Simulation summary

vacant O site near the boundary between non-crystalline HfO2 and non-crystalline SiO2, 5.5 Å from interface 1 in a-HfO2, coordinated by 3 Hf by HSE06 (remark: one site in one model; this method missed its lab check) -> isotropic 177Hf hyperfine parameter at the most spin-polarized atom in charge state +1 287.7 MHz